According to r²SCAN, Sc8CoAu5Cu2 (space group I4/mmm) (remark: doubtful: it includes the strain energy of another functional's geometry) has a ΔH_mix relative to Sc4Au3Cu (P4/mmm) and Sc4Co3Cu (P4/mmm) of 5.472 meV atom⁻¹.